First-principles data

compound; case; theory; remark; result
InF3(01-12); reaction In(Me2amd)2* + F* + H(Me2amd)(g) → In(Me2amd)3* + HF(g) (Me2amd = N,N'-dimethylacetamidinate) at a top In atom (originally bonded to 6 F), 1.17 nm² cell; rev-vdW-DF2//r²SCAN+rVV10; "not checked against measurements; a state may be metastable; crowded by its periodic images"; reaction energy for uptake of the ligand 0.28 eV
NiSi2 thermal ALD with alternating Ni(CH2CHCH2)2 and SiH3N(CH3)2 pulses, Ni(CH2CHCH2)2 first, on Si-terminated NiSi2(111); doses: 10 Pa for 2 s then 100 Pa for 10 s, with 5 s purges; a mean-field microkinetic model on optB88-vdW//rev-vdW-DF2 (worse than guessing on published processes); "this model missed its lab check; growth from the precursor alone may be false; the model has no sink for the precursor's carbon, so any that stays limits growth; saturation is unsure, as dense layers rebuild the surface; self-limited growth, with solid SiC favoured; the amount may depend on the film's assumed reach"; "net growth per cycle (GPC) of Ni at 200 °C 24 atoms/nm²; net growth per cycle (GPC) of Si at 200 °C 48 atoms/nm²"
shorted metal-ferroelectric-metal structure of Pca2_1 Hf0.5Zr0.5O2(111) with Ru(0001) as top and bottom electrodes; 6 cation layers, ordered alloy, hcp Ru strained to match the film, abrupt interfaces, single domain, P referenced to cubic fluorite, 1/2 extra F per outermost cation at the top interface, P pointing toward that interface; PBEsol on r²SCAN+rVV10 geometries; "not checked against measurements; includes any change in the interface's reconstruction"; energy change from the stoichiometric interface (relative to F2 at 0 K, uncorrected) -3.52 eV per F added
the gas-phase dissociation MoOCl → MoO + Cl; -; B2GP-PLYP-D3(BJ)//ωB97X-D3(BJ); not checked against measurements; D_0 4.79 eV
Cl at the Σ9 symmetric tilt GB in bcc Mo with boundary plane (221) and tilt axis [1-10]; substitutional at Mo site, 1.12 solute atoms/nm²; r²SCAN + Landauer transport; "this method missed its lab check on pure metals' clean boundaries; may not be converged"; "impurity-induced excess boundary resistance (resistance × area) 0.077 fΩ m²; RA product 0.971 fΩ m²; average electron reflection coefficient 53.7 %; Landauer conductance per unit cross-sectional area 0.5536 ×10¹⁵ S/m²"
Si(111):H; neutral Sb atom on Si's site, slab model with a 1.15 nm² lateral cell; RPBE//r²SCAN+rVV10; r2SCAN+rVV10 missed its lab check; "segregation energy from the eighth atomic layer to the top atomic layer (negative if favourable) 0.45 eV; segregation energy from the eighth atomic layer to the second atomic layer (negative if favourable) 0.12 eV; segregation energy from the eighth atomic layer to the third atomic layer (negative if favourable) 0.03 eV; segregation energy from the eighth atomic layer to the fourth atomic layer (negative if favourable) 0.02 eV; segregation energy from the eighth atomic layer to the top atomic layer, with that site's H gone to the gas as ½ H2 (negative if favourable) -1.13 eV"
a free-standing (001) film of 2 cation layers cut from polar orthorhombic (Pca21) HfO2; polar axis c, with 2 H2O taken up on each face and 1 × (H⁺ taken off on the positive face and H⁺ added on the negative face) per 26 Å² cell; r²SCAN+rVV10; not checked against measurements; "relative polar displacement (film center/bulk, along P_bulk) 112 %; in-plane cation–anion polar displacement magnitude δ∥ at the film center 0.018 angstrom; polar cation shift u⊥ w.r.t. anions (film center, toward the + face) 0.321 angstrom"
corundum (aluminum oxide); interstitial tantalum; DFT-r2SCAN; "the spin is unsure; a lower state may be missing"; "number of unpaired electrons (q = +3) 0.0; number of unpaired electrons (q = +1) 2; number of unpaired electrons (q = 0) 1; number of unpaired electrons (q = -2) 1; number of unpaired electrons (q = -3) 0.0; local magnetic moment on the Ta atom in charge state +1, within its PAW sphere 1.30 Bohr magnetons"
wurtzite CoO(0001) with 5.7 bridging OH per nm² (a model of cobalt's native oxide); "reaction O-H* + MoO2Cl2 → O-MoO2Cl* + HCl at a full inhibitor layer of acetic acid (bound by AcOH + OH* → C2H3O2* + H2O; 5.7 per nm²), less one molecule per cell,, 1.40 nm² cell"; rev-vdW-DF2//r²SCAN+rVV10; "not checked against measurements; a higher saddle may lie on the way; this method nearly closes the oxide's gap"; "transition-state level, with the zero of energy at the separated reactants -0.87 eV; reaction barrier from the adsorbed state 0.75 eV; TS energy on the inhibited surface relative to that on the uninhibited surface, each at its best site 0.40 eV"
atomic I adsorbed on Al/Ni-terminated NiAl(110) precovered with 10.7 O per nm²; 0.94 nm² cell; rev-vdW-DF2; "this method missed its lab check on clean surfaces; the surface itself rearranges"; "Ead (negative = bound) -2.43 eV; change in adsorption energy relative to the clean surface (positive = weaker binding) 0.31 eV"
slab model of the orthorhombic Pca21 ZrO2 (010) surface (free-standing, 7 cation layers); without surface passivation, polar axis along [001]; PBEsol on r²SCAN+rVV10 geometries; not checked against measurements; "specific surface energy (mean of both faces) 1.8 J/m2; total energy relative to the bulk m-phase (P21/c) 478.4 meV per cation; parent-crystal ΔE vs. bulk monoclinic (P21/c) 52.3 meV per cation; absolute electrostatic potential energy difference between the vacuum regions on either side of the slab 0.16 eV"
otherwise hydrogen-covered, 2×1-reconstructed (001) surface of silicon; "reaction SnH3* + H* → SnH2* + H2(g) (elimination from an adsorbed fragment; the group's H leaves with the other site's H) at the two atoms of one dimer (Ge-SnH3 and Ge-H), simulation box cross-sectional area: 2.36 nm2"; transition-state theory on rev-vdW-DF2//r²SCAN+rVV10; not checked against measurements; "log₁₀(k/s⁻¹) for barrier crossing at 400 °C 3.3; log₁₀(k/s⁻¹) for barrier crossing at 600 °C 5.8; log₁₀(k/s⁻¹) for barrier crossing at 800 °C 7.3; log₁₀(k/s⁻¹) for barrier crossing at 1000 °C 8.4"